DFT results

With HSE06 hybrid DFT, we obtain for a complex of Nb replacing Hf and Si replacing Hf in monoclinic HfO2 (most favourable atomic arrangement for each defect charge) (remark: not checked against measurements) a relaxation volume of the defect with charge -1, electron chemical potential at the VBM of -4.9 Å^3 and a relaxation volume in charge state -1 with the Fermi level at the conduction band minimum of -5.0 Å^3.
Calculations on Ni replacing Mg in MgO (space group Fm-3m, No. 225) (most favourable atomic arrangement for each defect charge) with HSE06 hybrid DFT (remark: not checked against measurements) yield a V_rel (q = 0) of -0.6 Å^3.
With r2SCAN meta-GGA, we obtain for a complex of C replacing O and W replacing Hf in ordered Hf0.5Zr0.5O2 (space group Pc, No. 7) (ordered alloy, lowest-energy configuration for each charge state) (remark: not checked against measurements) a V_rel (q = 0) of 0.0 Å^3, a strain derivative of the formation energy in charge state 0 under tensile biaxial strain in the (001) plane of -9 meV/% and a dE_f/dε (uniaxial stress ∥ [100], tensile ε > 0, q = 0) of -10 meV/%.
With DD-r²SCAN, we obtain for a complex of Y replacing Al and the Al vacancy in sapphire (Al2O3) (most favourable atomic arrangement for each defect charge) (remark: not checked against measurements) a relaxation volume of the defect with charge -3, electron chemical potential at the VBM of 19.8 Å^3, a relaxation volume in charge state -3 with the Fermi level at the conduction band minimum of -4.3 Å^3, a dΔE_f/dε for (001) in-plane biaxial strain (positive in tension), q = -3, εF = 0 at the VBM of -695 meV/%, a strain sensitivity of the defect formation energy under [100] uniaxial tensile stress, signed minimum over orientations (q = -3, Fermi level at VBM) of -287 meV/% and an upper limit over orientations of the formation energy vs. tensile strain slope, uniaxial stress along [100], charge -3, Fermi energy at the valence band edge of -179 meV/%.